harmonic transition-state theory on RPBE//rev-vdW-DF2 predicts that the reaction Rh(acac)(CO)2* + H* → Rh(CO)2* + Hacac* on Rh(111) precovered with 10.2 H per nm² (1.57 nm² cell, Hacac: acetylacetone (enol), acac: acetylacetonate) (remark: the barrier may be too low, as DFT didn't follow the whole path; DFT didn't follow the whole path; may be too fast, as any rise to the separated fragments isn't counted) has a log10 of the forward rate coefficient in s⁻¹ per surface site at 200 °C, for unit coverages of the reactants of -7.2, a log10 of the forward rate coefficient in s⁻¹ per surface site at 300 °C, for unit coverages of the reactants of -3.7 and a log10 of the forward rate coefficient in s⁻¹ per surface site at 400 °C, for unit coverages of the reactants of -1.2.

harmonic transition-state theory on optB88-vdW//rev-vdW-DF2 gives the reaction Ru(Me-amd)* + H* → Ru* + HMe-amd* on Ru(10-11) (HMe-amd: N,N'-dimethylacetamidine, Me-amd: N,N'-dimethylacetamidinate) (remark: the same calculation in rev-vdW-DF2 missed its lab check on barriers; the saddle is only one stage's, and another may be higher; DFT didn't follow the whole path) a log10 of the forward rate coefficient in s⁻¹ per surface site at 200 °C, for unit coverages of the reactants of -4.0, a log10 of the forward rate coefficient in s⁻¹ per surface site at 300 °C, for unit coverages of the reactants of -1.0, a log10 of the forward rate coefficient in s⁻¹ per surface site at 400 °C, for unit coverages of the reactants of 1.1 and a log10 of the site-normalized backward rate constant in s⁻¹ at unit coverages, 300 °C of 1.0.

harmonic transition-state theory on r2SCAN+rVV10//rev-vdW-DF2 gives BNB* dissociation to BN* + B* at the (110) surface of molybdenum (remark: the same calculation in rev-vdW-DF2 missed its lab check on barriers) a log10(k1/s⁻¹), forward step, T = 200 °C of 0.3, a log10(k1/s⁻¹), forward step, T = 300 °C of 2.5, a log10(k1/s⁻¹), forward step, T = 400 °C of 4.0 and a log10 of the site-normalized backward rate constant in s⁻¹ at unit coverages, 300 °C of 2.9.

harmonic transition-state theory on optB88-vdW//rev-vdW-DF2 gives CH₃CH(C)NCHCNC(CH₂)CH₂* + O* -> CH₃CH(C)NCHCNC(CH)CH₂* + OH* on Ni (111) (remark: the same calculation in rev-vdW-DF2 missed its lab check on barriers) a log10 of the forward rate coefficient in s⁻¹ per surface site at 200 °C, for unit coverages of the reactants of -4.3, a log10 of the forward rate coefficient in s⁻¹ per surface site at 300 °C, for unit coverages of the reactants of -1.3, a log10 of the forward rate coefficient in s⁻¹ per surface site at 400 °C, for unit coverages of the reactants of 0.9 and a log10 of the site-normalized backward rate constant in s⁻¹ at unit coverages, 300 °C of 4.3.

harmonic transition-state theory on r2SCAN+rVV10//rev-vdW-DF2 gives the elementary step SiF₃I* → SiF₃* + I* at the Ni/Si-terminated (111) surface of NiSi (remark: the same calculation in rev-vdW-DF2 missed its lab check on barriers) a log10(k1/s⁻¹), forward step, T = 200 °C of 8.6, a log10(k1/s⁻¹), forward step, T = 300 °C of 9.2, a log10(k1/s⁻¹), forward step, T = 400 °C of 9.7, a log10 of the site-normalized backward rate constant in s⁻¹ at unit coverages, 300 °C of -5.4 and a log10 of the reactive sticking probability at 300 °C of -3.5.

harmonic transition-state theory on rev-vdW-DF2 gives chlorine-assisted abstraction Si₃H₈* + Cl* → SiH₃SiH₂SiH₂* + HCl* on Ni-terminated δ-Ni₂Si(100) (axes b < a < c) (remark: this method missed its lab check on barriers; an adsorbate has partly split; only an estimate, as no saddle converged) a log10 of the forward rate coefficient in s⁻¹ per surface site at 200 °C, for unit coverages of the reactants of -0.1, a log10 of the forward rate coefficient in s⁻¹ per surface site at 300 °C, for unit coverages of the reactants of 2.2, a log10 of the forward rate coefficient in s⁻¹ per surface site at 400 °C, for unit coverages of the reactants of 3.9 and a log10 of the site-normalized backward rate constant in s⁻¹ at unit coverages, 300 °C of 4.9.

harmonic transition-state theory on rev-vdW-DF2 gives Ti(CH₃)(NH)Cl₃(a) → Ti(CH₃)Cl₃(a) + NH(a), TiN(100), N/Ti termination (remark: this method missed its lab check on barriers; the barrier may be too low, as DFT didn't follow the whole path) a log10(k1/s⁻¹), forward step, T = 200 °C of -8.7, a log10(k1/s⁻¹), forward step, T = 300 °C of -5.1, a log10(k1/s⁻¹), forward step, T = 400 °C of -2.5 and a log10 of the site-normalized backward rate constant in s⁻¹ at unit coverages, 300 °C of -0.3.

harmonic transition-state theory on rev-vdW-DF2 gives the decomposition of surface-bound COOH to surface-bound CO and OH on silicon-terminated TaSi₂(101̄2) (remark: this method missed its lab check on barriers; the surface itself rearranges) a log10(k1/s⁻¹), forward step, T = 200 °C of 3.9, a log10(k1/s⁻¹), forward step, T = 300 °C of 5.4, a log10(k1/s⁻¹), forward step, T = 400 °C of 6.5 and a log10 of the site-normalized backward rate constant in s⁻¹ at unit coverages, 300 °C of -3.9.

harmonic transition-state theory on r2SCAN+rVV10//rev-vdW-DF2 predicts that the reaction COH* → OH* + C* on Si-terminated CoSi2(111) (remark: the same calculation in rev-vdW-DF2 missed its lab check on barriers) has a log10(k1/s⁻¹), forward step, T = 200 °C of 1.7, a log10(k1/s⁻¹), forward step, T = 300 °C of 3.7 and a log10(k1/s⁻¹), forward step, T = 400 °C of 5.0.

harmonic transition-state theory on optB88-vdW//rev-vdW-DF2 predicts that the reaction SiH3Cl* → SiH3* + Cl* on Si-terminated NbSi2(10-12) (remark: the same calculation in rev-vdW-DF2 missed its lab check on barriers) has a log10(k1/s⁻¹), forward step, T = 200 °C of 9.5, a log10(k1/s⁻¹), forward step, T = 300 °C of 10.0, a log10(k1/s⁻¹), forward step, T = 400 °C of 10.4, a log10 of the site-normalized backward rate constant in s⁻¹ at unit coverages, 300 °C of 4.2 and a log10 of the reactive sticking probability at 300 °C of -0.1.

harmonic transition-state theory on rev-vdW-DF2 gives the reaction NH2NH* → NHNH* + H* on Ir(211) (remark: this method missed its lab check on barriers) a log10(k1/s⁻¹), forward step, T = 200 °C of 7.8, a log10(k1/s⁻¹), forward step, T = 300 °C of 8.9, a log10(k1/s⁻¹), forward step, T = 400 °C of 9.6 and a log10 of the site-normalized backward rate constant in s⁻¹ at unit coverages, 300 °C of 1.5.

harmonic transition-state theory on optB88-vdW//rev-vdW-DF2 predicts that splitting of chemisorbed SiI₃ into adsorbed SiI₂ and an iodine adatom on Si-terminated Mo₃Si(110) (remark: the same calculation in rev-vdW-DF2 missed its lab check on barriers) has a log10(k1/s⁻¹), forward step, T = 200 °C of 10.9, a log10(k1/s⁻¹), forward step, T = 300 °C of 11.3, a log10(k1/s⁻¹), forward step, T = 400 °C of 11.5 and a log10 of the site-normalized backward rate constant in s⁻¹ at unit coverages, 300 °C of 9.8.

harmonic transition-state theory on rev-vdW-DF2 gives the surface reaction MoO₂(NH₂)Br(ads) → MoO₂(NH)Br(ads) + H(ads) on the Mo/N-terminated (001) plane of β-Mo₂N (remark: this method missed its lab check on barriers) a log10(k1/s⁻¹), forward step, T = 200 °C of -1.1, a log10(k1/s⁻¹), forward step, T = 300 °C of 1.5 and a log10(k1/s⁻¹), forward step, T = 400 °C of 3.2.

harmonic transition-state theory on RPBE//rev-vdW-DF2 predicts that the reaction Cu(hfac)(vtms)* → Cu(hfac)* + vtms* on Al-terminated θ-CuAl2(001) precovered with 5.5 CH3 per nm² (1.83 nm² cell, hfac: hexafluoroacetylacetonate, vtms: vinyltrimethylsilane, SiC5H12) (remark: the surface itself rearranges; the layer rearranges into a higher form than its reference, and a lower one may exist; it may split as it lands; the saddle has no imaginary mode on a rigid slab; may be too fast, as any rise to the separated fragments isn't counted; further bonds break past the saddle; the reactant is unbound in this method, so this means little) has a log10(k1/s⁻¹), forward step, T = 200 °C of 7.1, a log10(k1/s⁻¹), forward step, T = 300 °C of 8.4 and a log10(k1/s⁻¹), forward step, T = 400 °C of 9.2.

harmonic transition-state theory on RPBE//rev-vdW-DF2 predicts that the reaction Hf(NH2)(HI)I2* → Hf(NH2)I2* + HI* on Hf/N-terminated HfN(100) (remark: the program warned about an electronic state; freeing the products takes more than this barrier; a reactant or product has no intact minimum) has a log10(k1/s⁻¹), forward step, T = 200 °C of 9.9, a log10(k1/s⁻¹), forward step, T = 300 °C of 10.3 and a log10(k1/s⁻¹), forward step, T = 400 °C of 10.6.

harmonic transition-state theory on r2SCAN+rVV10//rev-vdW-DF2 predicts that the elementary step SiH₃OH* + * → SiH₂OH* + H* on tetragonal WSi₂(112) with Si termination (remark: the same calculation in rev-vdW-DF2 missed its lab check on barriers) has a log10(k1/s⁻¹), forward step, T = 200 °C of 7.6, a log10(k1/s⁻¹), forward step, T = 300 °C of 8.3, a log10(k1/s⁻¹), forward step, T = 400 °C of 8.8, a log10 of the site-normalized backward rate constant in s⁻¹ at unit coverages, 300 °C of -1.2 and a log10 of the reactive sticking probability at 300 °C of -2.2.

harmonic transition-state theory on r2SCAN+rVV10//rev-vdW-DF2 gives Ta(NH)F₄* dissociation to Ta(NH)F₃* + F* over ε-TaN(101̄1) with N termination (remark: the same calculation in rev-vdW-DF2 missed its lab check on barriers; the barrier may be too low, as DFT didn't follow the whole path) a log10(k1/s⁻¹), forward step, T = 200 °C of 11.3, a log10(k1/s⁻¹), forward step, T = 300 °C of 11.6, a log10(k1/s⁻¹), forward step, T = 400 °C of 11.8 and a log10 of the site-normalized backward rate constant in s⁻¹ at unit coverages, 300 °C of 0.8.

harmonic transition-state theory on rev-vdW-DF2 predicts that adsorbed RuCl₂(CO)₃ + adsorbed H → adsorbed RuCl(CO)₃ + adsorbed HCl on Al-terminated RuAl(100) (remark: this method missed its lab check on barriers; only an estimate, as no saddle converged) has a log10 of the forward rate coefficient in s⁻¹ per surface site at 200 °C, for unit coverages of the reactants of -6.0, a log10 of the forward rate coefficient in s⁻¹ per surface site at 300 °C, for unit coverages of the reactants of -2.7, a log10 of the forward rate coefficient in s⁻¹ per surface site at 400 °C, for unit coverages of the reactants of -0.4 and a log10 of the site-normalized backward rate constant in s⁻¹ at unit coverages, 300 °C of 6.0.

harmonic transition-state theory on RPBE//rev-vdW-DF2 gives SiCl₃ transfer from adsorbed cyclo[CH(SiCl₃)CHCHCHCH] to the Si-terminated (011) surface of MnP-type RhSi (indexed with b < a < c) to leave adsorbed Cp a log10(k1/s⁻¹), forward step, T = 200 °C of -3.5, a log10(k1/s⁻¹), forward step, T = 300 °C of -0.3, a log10(k1/s⁻¹), forward step, T = 400 °C of 2.0, a log10 of the site-normalized backward rate constant in s⁻¹ at unit coverages, 300 °C of -1.0 and a log10 of the reactive sticking probability at 300 °C of -16.0.

harmonic transition-state theory on RPBE//rev-vdW-DF2 predicts that the elementary step CH₃* → CH₂* + H* at the Co/Si-terminated (100) surface of CoSi has a log10(k1/s⁻¹), forward step, T = 200 °C of 7.9, a log10(k1/s⁻¹), forward step, T = 300 °C of 8.8, a log10(k1/s⁻¹), forward step, T = 400 °C of 9.4 and a log10 of the site-normalized backward rate constant in s⁻¹ at unit coverages, 300 °C of 12.6.

harmonic transition-state theory on optB88-vdW//rev-vdW-DF2 predicts that the formation of CH₃C(O)CHC(CH₂)O* + OH* from acac* + O* on the Cu(111) facet (acac: acetylacetonate) (remark: the same calculation in rev-vdW-DF2 missed its lab check on barriers; a lower minimum lies just before the saddle) has a log10 of the forward rate coefficient in s⁻¹ per surface site at 200 °C, for unit coverages of the reactants of 7.4, a log10 of the forward rate coefficient in s⁻¹ per surface site at 300 °C, for unit coverages of the reactants of 8.1 and a log10 of the forward rate coefficient in s⁻¹ per surface site at 400 °C, for unit coverages of the reactants of 8.6.

harmonic transition-state theory on optB88-vdW//rev-vdW-DF2 predicts that the reaction Al(N(CH3)2)3* + RhCl(PF3)2* → Al(N(CH3)2)3Cl* + Rh(PF3)2* on Al/Rh-terminated RhAl(110) (remark: the same calculation in rev-vdW-DF2 missed its lab check on barriers; the saddle is only one stage's, and another may be higher; a much lower path may exist; DFT didn't follow the whole path) has a log10 of the forward rate coefficient in s⁻¹ per surface site at 200 °C, for unit coverages of the reactants of -12.6, a log10 of the forward rate coefficient in s⁻¹ per surface site at 300 °C, for unit coverages of the reactants of -8.4, a log10 of the forward rate coefficient in s⁻¹ per surface site at 400 °C, for unit coverages of the reactants of -5.4 and a log10 of the site-normalized backward rate constant in s⁻¹ at unit coverages, 300 °C of -11.7.

harmonic transition-state theory on RPBE//rev-vdW-DF2 predicts that the reaction Ir(acac)(CO)2* → Ir(acac)(CO)* + CO* on Si-terminated IrSi(011) (axes b < a < c) precovered with 6.4 Cl per nm² (1.57 nm² cell, acac: acetylacetonate) (remark: the surface itself rearranges; the layer rearranges into a higher form than its reference, and a lower one may exist; may be too fast, as any rise to the separated fragments isn't counted; the reactant is unbound in this method, so this means little) has a log10(k1/s⁻¹), forward step, T = 200 °C of 9.5, a log10(k1/s⁻¹), forward step, T = 300 °C of 10.1 and a log10(k1/s⁻¹), forward step, T = 400 °C of 10.5.

harmonic transition-state theory on rev-vdW-DF2 predicts that CCHCHCHCO* dissociation to CCHCCHCO* + H* at the (0001) surface of cobalt (remark: this method missed its lab check on barriers) has a log10(k1/s⁻¹), forward step, T = 200 °C of 8.6, a log10(k1/s⁻¹), forward step, T = 300 °C of 9.4, a log10(k1/s⁻¹), forward step, T = 400 °C of 10.0 and a log10 of the site-normalized backward rate constant in s⁻¹ at unit coverages, 300 °C of 8.7.